1. the reaction CH3CH2C* → CH3CHC* + H* on Co(0001): RPBE//rev-vdW-DF2 (remark: not checked against measurements) ΔE of reaction with adsorbates at infinite separation 0.24 eV
2. Si(100)-(2×1), with one Br on each dimer atom, recoil ejection of Br from the surface, kick along the outward normal to the Br atom, which has 1 Br-Si bond to the surface and is outermost, 1.18 nm² cell at 0 K: DFT-r2SCAN pre-kick Br-Si surface-attachment bond length 2.22 Å, pre-kick Bader charge of the kicked Br -0.65 e
3. clean (100) surface of TiN, surface Ti atom (bonded to 5 N, and to F of the adsorbate; 0.1 Å above the adsorbate-free surface's top heavy atom) beside reacted hexafluorobutadiene (split into C4F5 (on Ti) and F (on Ti)), adsorbed at a surface density of 0.86 × 10¹⁴ per cm²: r²SCAN on r²SCAN+rVV10 geometries (remark: other products may be lower) net Bader charge of the titanium atom in the ground state 2.05 e, Bader charge on core-ionised Ti, counting the hole's positive charge 1.69 e
4. gaseous BCl2(Me-amd), Me-amd: N,N'-dimethylacetamidinato: PBE0-D3(BJ) molecular dipole moment 6.47 D, HOMO eigenvalue -6.86 eV, calculated HOMO-LUMO energy gap 6.29 eV, ZPE 365.5 kJ mol⁻¹, molar entropy under standard conditions of pressure, 298 K 446 J/(mol K), strongest infrared absorption peak, harmonic wavenumber 1627 cm^-1